Computed values

Ni₄Yb₂As₃P (Amm2) by r2SCAN => volume 15.4 Å³/atom
MoSnIn₂O₈ (Cmmm) by WC => volume 12.6 Å³/atom
CuMo₃ (Pm3̄n) by EAM (force field) => volume 15.5 Å³/atom
PdCo₅ (P4/mmm) by SevenNet-l3i5 (machine-learned potential) => volume 11.9 Å³/atom